ScPbIO$_6$ in P312, No. 149
functional: QSGW
calculated lowest direct band-gap energy E$_{dir}$: 4.924 eV

Ba$_2$PbZr$_2$O$_7$ in I4/mmm, No. 139, under 10 GPa pressure
functional: HSE06 hybrid DFT
calculated lowest direct band-gap energy E$_{dir}$: 4.947 eV

Nb$_9$AsO$_{25}$ in P4/n, No. 85
functional: HSE06 hybrid DFT
calculated lowest direct band-gap energy E$_{dir}$: 3.889 eV
hole effective mass m$_h$* harmonically averaged over directions: 3.659 m_e

POCl$_3$ in Pmn2$_1$, No. 31, under 4.5 GPa pressure
functional: evGW@r2SCAN
calculated lowest direct band-gap energy E$_{dir}$: 8.749 eV
median of the optical transition energies: 14.58 eV

Rb2TiBrCl5 in I4mm
functional: AM05
calculated lowest direct band-gap energy E$_{dir}$: 1.908 eV

BeTe in F-43m, +0.8% biaxial strain in the (111) plane
functional: mBJ
calculated lowest direct band-gap energy E$_{dir}$: 4.107 eV
experiment: unstrained BeTe (zinc blende, F-43m): smallest direct gap 4.1 eV (300 K, optical reflection)

Sn$_3$SeTe$_2$ in P-3m1, No. 164, uniaxially strained by -1% along [0001]
functional: LAK
calculated lowest direct band-gap energy E$_{dir}$: 0.269 eV

CdHfN$_2$ in P3m1, No. 156, lattice parameters set to ZnHfN$_2$ values
functional: HSE06 hybrid DFT
calculated lowest direct band-gap energy E$_{dir}$: 2.966 eV
C$_{11}$: 461.5 GPa
C$_{12}$: 196.3 GPa
C$_{13}$: 218.9 GPa
C$_{33}$: 489.2 GPa
C$_{44}$: -71.17 GPa